Simulation summary

1. GaP (F-43m), recoiling Ga atom, bonded to 4 P, 144-atom cell at 0 K, kicked about 3° off [100], 53° from pointing at a bonded neighbour, on a line that passes 1.8 Å from the P atom 4.2 Å ahead, one trajectory after a recoil of 18.8 eV: r2SCAN (remark: not checked against measurements) trajectory's peak potential energy above that of the defect-free crystal 13.94 eV
2. hafnium oxide (HfO₂), O recoil, baddeleyite-type monoclinic cell, a < b < c, β = 99°, recoil atom bonded to 4 Hf, 192-atom supercell at 0 K, PKA direction [-0.2 -0.29 -1], 33° off the direction to a bonded neighbour, impact parameter 0.9 Å to the O atom 2.5 Å ahead, single trajectory, PKA energy 42.8 eV: PBEsol on r²SCAN geometries (remark: not checked against measurements) trajectory's peak potential energy above that of the defect-free crystal 28.39 eV